Rb-K-Cd-Bi compound Rb$_2$K$_2$CdBi$_2$ (space group R$\bar{3}$m, #166); PBEsol; volume: 47.8 Å³/atom
copper cadmium aluminum selenide CuCdAlSe$_3$ (space group Cm, #8); PBEsol (remark: doubtful: the gap is so narrow that the bands may be inverted); hole mass (harmonic mean over directions): 0.139 m_e
gallium orthovanadate (space group I4$_1$/amd, #141); PET-MAD-S 1.6+D3(BJ) (machine-learned potential); shear modulus (Hill average): 54.31 GPa; Young's modulus (Hill average): 149.3 GPa; elastic constant C11: 305.7 GPa; elastic constant C12: 105.6 GPa; elastic constant C13: 184.3 GPa; elastic constant C33: 226.7 GPa
Cu3As (space group Pm-3m); GW (G₀W₀@r2SCAN); calculated smallest direct gap: 1.097 eV
Ba-Sn compound Ba$_4$Sn (space group I4/m, #87); PET-OMAD-S (machine-learned potential) (remark: doubtful: it relaxed to a cell whose proportions differ from the given one's by over 8%); bulk modulus: 10 GPa
barium manganese oxide Ba$_3$Mn$_2$O$_7$ (space group Imm2, #44); LAK; magnetic moment: 0.50 μB/atom
C6H2Br2N2O (space group P212121); TASK (remark: doubtful); hole mass (harmonic mean over directions): 5.920 m_e
Ag-In-Sn compound AgInSn (space group P4mm, #99), at a pressure of 4 GPa; PBEsol; density of states within about 0.2 eV of the Fermi level: 0.423 states/eV per atom